DFT results

Formula; Symmetry; Functional; Result
Lu2AuO2I3; No. 2; r2SCAN; magnetic moment 0.00 μB/atom
Tl3SbS3; No. 160; r2SCAN; "density 6.79 g/cm^3; decomposition energy ΔEd (compound minus competing phases) -8 meV atom⁻¹; E_coh 2.96 eV per atom"